First-principles data

| crystal | space group | system | method | remark | result |
|---|---|---|---|---|---|
| interstitial Fe impurity in hydrogenated silicon nitride dielectric (amorphous SiN:H, [H] = 20 at.%) | - | charge 0, mean over cells' lowest sites | r²SCAN+rVV10 on r²SCAN geometries | not checked against measurements; the glass is a bond-switching model; the glass settled further in some cells; the guest binds to a flaw of the glass in some cells | solution energy relative to bulk Fe 1.33 eV; solution energy (atomic Fe reference) -3.56 eV |
| added tungsten atom in amorphous SiOₓ at x = 1.5 | - | charge +3, Fermi level at mid-gap, mean over cells' lowest sites | r²SCAN | not checked against measurements; the glass is a bond-switching model; the glass settled further in some cells; charge or spin leaves the guest in some cells | solution energy relative to bulk W 9.68 eV; solution energy (atomic W reference) 1.75 eV |
| orthorhombic iridium monosilicide | Pnma | Ag_Ir, rich limits set by the pure elements or spontaneous vacancies, ignoring other compounds | PBEsol on r²SCAN geometries | not checked against measurements | Ag impurity formation energy in the Ir-rich limit, referenced to bulk Ag 1.36 eV; Ag impurity formation energy in the Si-rich limit, referenced to bulk Ag -0.10 eV |
| an extra Y atom in amorphous sp²-bonded BN | - | charge +3, Fermi level at mid-gap, mean over cells' lowest sites | PBEsol on r²SCAN geometries | not checked against measurements; the glass is a bond-switching model; the glass settled further in some cells | solution energy relative to bulk Y -0.78 eV; solution energy (atomic Y reference) -5.39 eV |
| W interstitial in a-Zr₂Al₂O₇ | - | charge +6, Fermi level at mid-gap, mean over cells' lowest sites | HSE06 on r²SCAN geometries | not checked against measurements; a learned potential made the glass | solution energy (atomic W reference) -6.44 eV |
| orthorhombic molybdenum mononitride | Pnma | vanadium-on-Mo substitution | r²SCAN | not checked against measurements; the perfect host can distort, which makes this less sure | heat of solution of vanadium (references: bulk V and bulk Mo) -1.35 eV |
| cubic ruthenium monosilicide | Pm3̄m | Zn_Si, rich limits set by the pure elements or spontaneous vacancies, ignoring other compounds | RPBE on r²SCAN geometries | not checked against measurements; may not be converged with the cell's size | Zn impurity formation energy in the Ru-rich limit, referenced to bulk Zn -0.14 eV; Zn impurity formation energy in the Si-rich limit, referenced to bulk Zn 0.33 eV |
| trigonal divanadium nitride | P3̄1m | K_V, rich limits set by the pure elements or spontaneous vacancies, ignoring other compounds | PBEsol on r²SCAN geometries | not checked against measurements | K impurity formation energy in the V-rich limit, referenced to bulk K 7.15 eV; K impurity formation energy in the N-rich limit, referenced to bulk K 5.46 eV |
| Ti2AlC | P63/mmc | interstitial Fe | r²SCAN | not checked against measurements | solution energy of Fe relative to bulk Fe 1.40 eV |
| tetragonal N3 Ta4 | I4/mmm | Sc_Ta, vacancy-ordered rock-salt structure, the lowest of the inequivalent sites | RPBE on r²SCAN geometries | not checked against measurements | heat of solution of scandium (references: bulk Sc and bulk Ta) -1.84 eV |
| In₂O₃ in the amorphous state | - | one H2O molecule, at one cell's lowest site, centred 2.22 Å from the nearest atom of the undisturbed glass, closest contact H to O 1.37 Å | r²SCAN on r²SCAN+rVV10 geometries | not checked against measurements; a learned potential made the glass; for the intact gas, which may also react with the glass | gas insertion energy E_ins (w.r.t. the free gas, negative for binding) -0.87 eV |
| an extra Co atom in amorphous TeO2 | - | charge 0, mean over cells' lowest sites | DD-PBE0 on r²SCAN geometries | not checked against measurements; a learned potential made the glass | solution energy (atomic Co reference) -4.16 eV |